We ran rev-vdW-DF2 on Nb_Co in CoSi(100) (Co/Si-terminated, site depth 0.9 Å) and found that its height of Nb relative to the top atomic plane of the clean surface is -0.50 Å, its off-site displacement of Nb is 0.52 Å, its r(Nb–nearest Si) is 2.56 Å, its r(Nb–nearest Co) is 2.68 Å, its partial charge on Nb from Bader analysis is 0.93 e and its maximum atomic displacement d_max in the host is 0.73 Å.
When solute Rh atoms in titanium (P6₃/mmc) is calculated with PBEsol on r²SCAN geometries (remark: the same calculation in r2SCAN missed its lab check on differences between solutes; this route is in doubt), the activation energy for vacancy-mediated diffusion at equilibrium, referenced to the most stable site is 2.72 eV.
When SiH₂I₂ adsorbed on the Br-precovered Si-terminated C54-TiSi₂(111) surface (8.8 Br/nm²) (supercell area of 1.36 nm²) is calculated with rev-vdW-DF2 (remark: this method missed its lab check on clean surfaces; the surface itself rearranges; the layer rearranges into a lower form than its reference; a pose with a barely broken bond is lower; an adsorbed state may be short-lived; it may split as it lands; the layer has a lower arrangement that the search missed; the search may have missed a lower arrangement of the layer; may include a further rebuilding of the surface; the layer is metastable; it binds differently on the clean surface), the change in adsorption energy relative to the clean surface (positive = weaker binding) is 0.10 eV.
When the aqueous reaction HCl + Hf(OH)3(NHHf(OH)3) → Hf(OH)3(NH2) + HfCl(OH)3 (undissociated molecules at 1 mol/L in pure water, no explicit solvent) is calculated with ωB97M-V/C-PCM//B3LYP-D4 (remark: checked against only a few measurements), the G(products) − G(reactants) at 25 °C is -108.8 kJ mol⁻¹.